Simulation summary

LAK on r2SCAN geometries gives β-Ga$_{2}$O$_{3}$ (C2/m) containing Ta_Ga defects at 9.5×10²⁰ cm⁻³ (2.5% of all Ga sites) (ordered array of neutral impurities, 6 nearest-neighbor O, pure host's r2SCAN lattice, local symmetry C$_{s}$, spin-orbit coupling neglected) (remark: not checked against measurements) an average position of the lowest majority-spin Ta d state in the conduction band above E$_{VBM}$ of 3.33 eV, a bottom of the lowest majority-spin Ta d level in the conduction band, above the valence band edge of 3.21 eV, a lowest majority-spin Ta d CB resonance, upper edge above E$_{v}$ of 3.44 eV, an occupation of the lowest majority-spin Ta d state in the CB of 100 % and a Ta character of the lowest majority spin Ta d-derived conduction-band level of 76 %.